Calculated properties

crystal	symmetry	theory	theoretical smallest direct gap [eV]
Al2MgSe4	R-3m	HSE06+D3(BJ)	2.136
Bi7PS12	Pm	B3LYP	1.912
Sc2In3AlN6	P3m1	DFT-r2SCAN	1.879
C6H6N2O2Te	P-1	r²SCAN+D4+SOC	2.439